Simulation summary

Compound  Symmetry  Case  measured  Method  Remark  Result
CdMg3O4  P-4m2  -  -  MACE-MPA-0 (machine-learned potential)  -  formation enthalpy -2.33 eV atom⁻¹
IrGe  Pnma  +1% biaxial strain in the (001) plane, other dimensions held  -  TPSS  -  DOS near E_F (about ±0.2 eV) 0.528 states/eV per atom; elastic strain energy 4.221 meV atom⁻¹; mean biaxial stress (tension positive) 4.188 GPa
Hf4Co7Ge6  Im-3m  (001)-plane biaxial strain: -3%  -  DFT (PBE)  -  DOS near E_F (about ±0.4 eV) 0.463 states/eV per atom; elastic strain energy 27.81 meV atom⁻¹; mean biaxial stress (tension positive) -10.88 GPa
WMoSTe2Se  Pmn21  (010)-plane biaxial strain: +3.6%  -  MACE-MPA-0+D3(BJ) (machine-learned potential)  -  volume per atom 22.9 A^3/atom
Pr3InO  Pm-3m  -  -  DFT (PBEsol)  -  formation enthalpy -1.44 eV atom⁻¹
Ga2SeS  P3m1  P3m1-ordered, unlike-pair fraction 0%  -  PBE+D3(BJ)  -  relative energy vs. the P-6m2 ordering with 33% heteroatomic pairs -0.430 meV atom⁻¹
BaPbHfZrO6  Pmmm  under uniaxial strain of +2% in the [010] direction  -  rSCAN  doubtful  electron band mass 0.71 m₀
InGaAlSb3  P3m1  -  -  DFT (PBE)  -  lowest zone-center optical phonon frequency (negative if imaginary) 34.11 cm^-1
MoWO6  P4mm  under uniaxial strain of -1.2% in the [110] direction  -  DFT (PBE)  doubtful: the cells may differ in a second way, such as a distortion that only some of them made, so their differences needn't come from the stated change  calculated band-gap energy 0.34 eV
tungsten(VI) sulfide (WS3)  P6/mmm  -  -  PET-OMat-S (machine-learned potential)  doubtful: it includes the strain energy of another functional's geometry  energy per atom referenced to the P4/nmm structure 24.23 meV atom⁻¹
B2 MnZn  Pm-3m  (001) plane strained biaxially by +1.6%, remaining dimensions unchanged  unstrained Mn0.50Zn0.50 (alloy, β1, CsCl type, Pm-3m): ordered moment = 3.4 μB (for Mn, canted, total Mn moment, neutron diffraction)  DFT (PBE)  -  DOS near E_F (about ±0.4 eV) 0.602 states/eV per atom; highest zone-center phonon frequency of the computed cell 225.5 cm^-1; maximum local spin moment 3.406 μB; elastic strain energy 4.037 meV atom⁻¹; mean biaxial stress (tension positive) 2.848 GPa
In2AlP2Sb  I-4m2  -  -  PW91  -  calculated band-gap energy 0.28 eV
Be9V6Mn6Cu8  Fm-3m  -  -  DFT (PBE)  -  magnetic moment 0.44 μ_B/atom
LaYAl2O6  P4/mmm  -  -  DFT (r2SCAN)  doubtful  directionally averaged hole effective mass (harmonic mean) 0.863 m₀
Ti2MoAl  Fm-3m  -  -  rev-vdW-DF2  -  volume per atom 15.9 A^3/atom
AlSc2Ga3N6  P3m1  +2% uniaxial strain along [0001], other dimensions held  -  MACE-MPA-0 (machine-learned potential)  -  elastic strain energy 5.460 meV atom⁻¹; axial stress under uniaxial loading (tensile positive) 8.580 GPa
rhodochrosite (manganous carbonate)  R-3c  under uniaxial strain of +1% in the [11-20] direction  -  DFT (r2SCAN)  -  calculated band-gap energy 3.29 eV
MnPtAlSn  F-43m  -  -  DFT (PBEsol)  -  calculated band-gap energy 0.00 eV
GaAlSb2  R3m  -  -  DFT (r2SCAN)  -  ρ 4.834 g/cm3; average nearest-neighbor distance 2.664 Å; unit-cell edge length a 4.356 Å; c-axis lattice parameter 21.33 Å; mean distance d_avg of the 4 nearest atoms from the Sb site 2.667 Å
SiC7  P-43m  -  -  DFT (PBEsol)  -  volume per atom 6.8 A^3/atom
La2Au2GeIn  P3m1  +2% uniaxial strain along [1-100]  -  DFT (r2SCAN)  -  unit-cell edge length a 4.696 Å; c-axis lattice parameter 8.084 Å; ρ 9.385 g/cm3; average nearest-neighbor distance 2.873 Å; minimum first-shell coordination distance d_min of Au 2.730 Å; longest Au bond length in the first coordination shell 2.780 Å
fluorite-type Al2Cu  Fm-3m  (001)-plane biaxial strain: -3%  -  PET-OMat-S (machine-learned potential)  without LO-TO splitting  highest optical phonon frequency at Γ 316 cm^-1
Nd3NiAlS7  P63  -  -  DFT (PBE)  -  formation enthalpy -1.86 eV atom⁻¹
TaNbS5  I4mm  -  -  RPBE  -  DOS near E_F (about ±0.2 eV) 0.453 states/eV per atom